DFT results

According to r2SCAN+rVV10, polar orthorhombic (Pca21) ZrO2 with Cd on 9.38% of the cation sites and compensating vacancies on 4.69% of the O sites (stress-free, one quasi-random Zr29Cd3O61 cell) (remark: the polar phase is strongly distorted) has a CN_eff(Cd) of 5.9, an average bond length of Cd of 2.303 Å, a CN_eff(Zr) of 6.4, an average bond length of Zr of 2.135 Å, a CN_eff(O) of 3.3 and an average bond length of O of 2.143 Å.

At the r2SCAN+rVV10 level, Cd:HfO<sub>2</sub> in the non-polar Pbcn phase, with Cd on 9.38% of cation sites and compensating V_O on 4.69% of O sites (fully relaxed, single Hf<sub>29</sub>Cd<sub>3</sub>O<sub>61</sub> SQS) shows a CN_eff(Cd) of 4.9, an average bond length of Cd of 2.231 Å, a CN_eff(Hf) of 5.6, an average bond length of Hf of 2.070 Å, a CN_eff(O) of 2.9 and an average bond length of O of 2.079 Å.

According to r2SCAN+rVV10, Cd-doped m-Hf<sub>0.5</sub>Zr<sub>0.5</sub>O<sub>2</sub> (P21/c), 9.38 cat% Cd, with 4.69% compensating O vacancies (fully relaxed, single Zr<sub>15</sub>Hf<sub>14</sub>Cd<sub>3</sub>O<sub>61</sub> SQS) has a CN_eff(Cd) of 5.6, an average bond length of Cd of 2.265 Å, a CN_eff(Hf) of 6.5, an average bond length of Hf of 2.119 Å, a CN_eff(Zr) of 6.4 and an average bond length of Zr of 2.130 Å.

According to r2SCAN+rVV10, antipolar orthorhombic (Pbca) ZrO2 with Cd on 3.12% of the cation sites and compensating vacancies on 1.56% of the O sites (stress-free, one quasi-random Zr31CdO63 cell) has a CN_eff(Cd) of 5.8, an average bond length of Cd of 2.284 Å, a CN_eff(Zr) of 6.7, an average bond length of Zr of 2.146 Å, a CN_eff(O) of 3.4 and an average bond length of O of 2.146 Å.